Simulation summary

[HSE06] Cs₃H₂F [I4/mmm]: calculated band gap E_g = 3.64 eV
[PBEsol] ordered Cs₂Te₁.₅Se₁.₅ [P1] (remark: doubtful): harmonic mean of the directional hole effective masses = 0.826 m_0
[PET-OMat-S (machine-learned potential)] AlNbO₄ (aluminum orthoniobate) [I4₁md], Cd atom occupying an Al lattice site (Cd_Al), on 1 of 6 sublattice sites: substitution energy = 6.34 eV
[r²SCAN+SOC] Ga₃Y₇N₂ [P2/m]: average DOS within approximately ±0.4 eV of the Fermi level = 0.387 states/eV per atom
[HSE06] GdVO₄ (gadolinium orthovanadate), slab model of the (100) surface, t ≈ 7 Å, outermost O atoms replaced with Se: largest on-site spin moment = 6.931 μB
[r²SCAN] GaZn₈Ag₂ [C2/m]: lattice parameter along the a axis = 13.71 Å, b lattice parameter = 3.796 Å, unit cell dimension c = 6.533 Å, volumetric mass density = 8.049 g/cm^3, mean NN distance = 2.617 Å, ∠(a, c) of the conventional cell = 101.2 degrees
[HSEsol] SnHf₂S₅Se, Zr atom occupying a Hf lattice site (Zr_Hf) (next to 6 S) in a sheet, on 1 of 6 sublattice sites: calculated largest spacing between adjacent energy levels near the Fermi level = 1.552 eV, calculated energy gap between occupied and unoccupied states = 1.552 eV
[MS-B86bl] MgYAl4 [Immm]: average DOS within approximately ±0.2 eV of the Fermi level = 0.352 states/eV per atom
[MACE-MPA-0 (machine-learned potential)] Ba3Sn2O7 [I4/mmm], Pb substituting for Sn, 1 in 4: substitution energy = 2.56 eV
[PBEsol] Mg2Si [Pnma], (010) surface, 6.3 Å film: specific surface energy = 1.03 J m-2
[PET-OMAD-S (machine-learned potential)] Ta4W3Mo4 [C2/m]: G_VRH = 82.23 GPa, isotropic Young's modulus in the Voigt–Reuss–Hill (VRH) scheme = 221.4 GPa, Poisson's ratio (Voigt–Reuss–Hill average) = 0.346, polycrystalline longitudinal elastic wave velocity v_l = 4.754 km/s, polycrystalline transverse sound velocity = 2.305 km/s, Debye temperature derived from elastic moduli = 304.9 K
[PBEsol] CdAs₄ [P2₁/c]: average DOS within approximately ±0.4 eV of the Fermi level = 0.124 states/eV per atom
[PBEsol+SOC] GaOsNbMg [F4̄3m], neutral Nb-on-Mg antisite (Nb_Mg), cell size N_atoms = 32 (remark: doubtful): total spin moment m_s of the cell = 0.015 μB, largest on-site spin moment = 0.006 μB
[HSE06] Al3In3Ga2P2As6 [Cm] (remark: doubtful: it includes the strain energy of another functional's geometry): alloy formation enthalpy from the P3m1 parent compounds In₃GaPAs₃ and Al₃GaPAs₃ = 1.512 meV per atom
[vdW-DF] ordered Cs₂MgSn₀.₅Si₀.₅ [Amm2]: alloy formation enthalpy from the Cmcm parent compounds Cs₂MgSi and Cs₂MgSn = 0.488 meV per atom
[r²SCAN] Pt3Au2, (0001) film, about 12 Å thick ({111} on the underlying cubic axes), with Ni for the outermost Pt (remark: doubtful): vacuum work function = 4.41 eV
[PET-OMat-S (machine-learned potential)] BiNa₃K₃Sb [Cm]: volume = 37.7 Å^3/atom
[r²SCAN] Ni₃MnTe₂Se₂ [Cmm2]: volume = 20.6 Å^3/atom
[PBEsol] In₂AgAu₇Sb₂ [I4/mmm], Bi atom occupying a Sb lattice site (Bi_Sb), on 1 of 4 sublattice sites: average DOS within approximately ±0.4 eV of the Fermi level = 0.397 states/eV per atom
[OFR2] PtCo₂Si₂, slab model of the (100) surface, film thickness ~13 Å, plane indexed on the ordered lattice, Ni replacing the outermost Co atoms: vacuum work function = 4.97 eV
[r²SCAN] KCl2 [C2/m]: calculated band gap E_g = 3.03 eV
[PET-MAD-S 1.6 (machine-learned potential)] RaPo3 [P4/mbm]: frequency of the lowest Γ-point optical mode (negative values denote imaginary frequencies) = 15.80 cm^-1
[HSE06] CuBaP₂O₇ [P1̄], Sr atom occupying a Ba lattice site (Sr_Ba), on 1 of 4 sublattice sites (remark: doubtful): calculated largest spacing between adjacent energy levels near the Fermi level = 3.977 eV
[HSE06] LuScO₃ (lutetium scandium oxide) [P6₃/mmc], (112̄0) slab, 5.3 Å thick film: calculated band gap E_g = 3.88 eV
[HSE06] ordered Ga₂Se₁.₅Te₁.₅ [Cm], (010) slab, 4.0 Å thick film: specific surface energy = 0.23 J m-2
[OFR2] Pd₁₄MnMg [P4/mmm], neutral Pd vacancy (V_Pd) (site 4 of 5), cell size N_atoms = 32 (remark: doubtful): total spin moment m_s of the cell = 11.13 μB
[r²SCAN] Ga₅MnZr [P4/mmm], neutral Zr-on-Ga antisite (Zr_Ga) (11-fold site), cell size N_atoms = 28: average DOS within approximately ±0.4 eV of the Fermi level = 0.375 states/eV per atom, spin polarization around the Fermi energy = -11.58 %, total spin moment m_s of the cell = 8.417 μB, largest on-site spin moment = 2.853 μB
[r²SCAN] AgNi₆S₈ [R3̄], Se atom occupying a S lattice site (Se_S) (next to 1 Ag and 3 Ni), on 1 of 16 sublattice sites: substitution energy = 0.31 eV
[rVV10] Ti₃Te₂ [I4/mmm]: volume = 22.6 Å^3/atom
[r²SCAN] Ga₂MoTi₃ [P4/mmm], Al atom occupying a Ga lattice site (Al_Ga), on 1 of 8 sublattice sites: average DOS within approximately ±0.4 eV of the Fermi level = 0.638 states/eV per atom
[r²SCAN] SnRh₃ [I4/mmm]: lattice parameter along the a axis = 3.998 Å, unit cell dimension c = 7.587 Å
[BEEF-vdW] ordered Cd₀.₇₅Hg₀.₂₅Se [Pm], neutral Hg vacancy (V_Hg), cell size N_atoms = 32 (remark: doubtful: the moment doesn't fit the electron count, so bands are partly filled on this k-mesh): calculated largest spacing between adjacent energy levels near the Fermi level = 0.504 eV, calculated energy gap between occupied and unoccupied states = 0.000 eV